First-principles data

Task: estimate the DFT-HSE06 result for a Si₂Ge≡Ge• centre near the SiO$_2$/relaxed Si$_{0.5}$Ge$_{0.5}$(001) interface (0.5 Å into the Si0.5Ge0.5 from interface 2, total charge 0, reaction: Ge-H + HF → Ge-F + H2) (remark: one path at one site in one model; not checked against measurements).
Answer: IS energy vs. isolated neutral passivated site + HF(g) 0.18 eV, relative energy of the transition structure (zero: neutral passivated defect alone + gaseous HF) 1.72 eV and reaction energy from isolated reactants to isolated products -0.09 eV